{"compound": "Zr3Te2", "space_group": "No. 139", "method": "BEEF-vdW", "calculated band gap [eV]": 0.0}
{"compound": "Zr2Hf2CoIrSi4", "space_group": "C222", "method": "BLYP", "remark": "doubtful: it includes the strain energy of another functional's geometry", "formation energy [eV/atom]": -0.4}
{"compound": "CaIn2TiO6", "space_group": "No. 146", "method": "MACE-MPA-0+D3(BJ) (machine-learned potential)", "bulk modulus [GPa]": 146}
{"compound": "Al2GeSi", "space_group": "No. 8", "method": "HSE06", "remark": "doubtful", "mean Fermi velocity [10⁵ m/s]": 9.481}